Task: estimate the r2SCAN result for Cu3Mn3O8 (space group C2/m).
Answer: cell volume per atom 10 Å3/atom

Task: estimate the r2SCAN result for Fe3NaRb2O6 (space group I212121).
Answer: cell volume per atom 16 Å3/atom

Task: estimate the PBE result for Ba2SiO4 (space group P-3m1).
Answer: magnetic moment per atom 0.0 μB per atom

Q: What does r2SCAN linear response, mean field give for KVBr3 (space group P63/mmc)?
A: The T_N^MFA (linear response) is 453 K.

Q: What does PBE give for TiOsSi (space group Ima2)?
A: The magnetic moment per atom is 0.0 μB per atom.

Q: What does r2SCAN give for W2BiAgO8 (space group I-4)?
A: The magnetic moment per atom is 0.0 μB per atom.

Q: What does PBE give for WTa (space group Pnma)?
A: The calculated Eg is 0.0 eV.

Task: estimate the PBE result for RuNi2 (space group Immm).
Answer: maximum on-site magnetic moment 0.37 μB, μ_0M_s 0.30 T, magnitude of the spin polarisation of the Fermi-level density of states 20 % and ferromagnetic stabilization energy relative to the lowest competing magnetic order 3 meV per magnetic atom

Q: What does PBE give for SrP2N4 (space group P6322)?
A: The crystal density is 3.84 g cm⁻³ and the E_coh per atom is 5.02 eV/atom.

Q: What does HSE06 give for LaSF (space group P4/nmm)?
A: The calculated Eg is 2.4 eV.
Experimentally, it has an optical gap of 3.0 eV (tetragonal, PbFCl type, diffuse reflectance).

Q: What does HSE06 give for ZrNa6O5 (space group I4mm)?
A: The calculated Eg^dir is 4.08 eV, the crystal density is 3.22 g cm⁻³ and the decomposition energy (negative if stable) is 11 meV atom⁻¹.

Task: estimate the r2SCAN result for YRh2B2C (space group I4/mmm).
Answer: magnetic moment per atom 0.0 μB per atom

Task: estimate the PBEsol+DMFT at 600 K result for CrMnTeO6 (space group Pc) (double counting: following, kelvin: 600).
Answer: magnetic-ion share of the DOS at whichever edge of that gap has the smaller share 44 %

Task: estimate the r2SCAN result for ordered Mg0.5Cd0.5Te (space group I-42d).
Answer: magnetic moment per atom 0.0 μB per atom

Q: What does r2SCAN with independent particles and HSE06's gap, at 589 nm give for Pb2O3 (space group R-3c) (gap: HSE06, wavelength: 589, thickness: 500)?
A: The refractive index n at 589 nm (below the direct band gap) is 2.43 and the birefringence at 589 nm (if below the direct band gap) is 0.074.

Task: estimate the r2SCAN result for In2Ba (space group Imma).
Answer: crystal density 6.23 g cm⁻³, decomposition energy (negative if stable) -74 meV atom⁻¹, E_coh per atom 2.93 eV/atom and N(EF) 0.19 per eV per atom